Simulation summary

[rev-vdW-DF2] WSSe in Pmma, orthorhombic, isolated sheet, 4-layer: electron affinity = 4.0 eV
[HSE12s] ordered Sr0.5Ca1.5Ge in Pmc2_1, orthorhombic, (110) facet, slab thickness = 8.5 Å: electron affinity = 2.2 eV